Calculated properties

With PET-OMat-S (machine-learned potential), we obtain for NaAu2CdGe2 in Imm2 a compression modulus of 46 GPa. Calculations on Li3Fe3TeO8 in R-3m, No. 166 with PBEsol yield a cell length a of 6.042 angstrom and a cell length c of 14.66 angstrom.